HSE06 run on molybdenum hemicarbide, (11-20) thin film, ~10 Å thick finished: average DOS within approximately ±0.2 eV of the Fermi level = 0.564 states/eV per atom